According to HSE06, a neutral O-site vacancy in Ca₃Al₂O₆ (I4/mmm) has a change in net spin moment caused by a single vacancy of 0.00 μ_B.

At the r²SCAN level, a neutral O-site vacancy in RbSr₂Nb₃O₁₀ (P4/mbm) shows a change in net spin moment caused by a single vacancy of 0.00 μ_B.

According to r²SCAN, a neutral S-site vacancy in Cu₂GaBS₄ (I-4) has a change in net spin moment caused by a single vacancy of 0.00 μ_B.

According to r2SCAN+rVV10, a neutral Al-site vacancy in Ag₂GaAlTe₄ (I-4) has a change in net spin moment caused by a single vacancy of 0.00 μ_B.

According to r²SCAN, a neutral O-site vacancy in olivine-type LiInSiO₄ has a change in net spin moment caused by a single vacancy of 0.00 μ_B.

At the r2SCAN+rVV10 level, a neutral Ge-site vacancy in GeAs₄Se₈ (F-43m) shows a change in net spin moment caused by a single vacancy of 0.00 μ_B.

According to r²SCAN, a neutral O-site vacancy in TlTcO₃ (Pm-3m) has a change in net spin moment caused by a single vacancy of 0.00 μ_B.

According to r²SCAN, a neutral Ba vacancy in BaPd2Zn2 (I4/mmm) has a change in net spin moment caused by a single vacancy of 0.00 μ_B.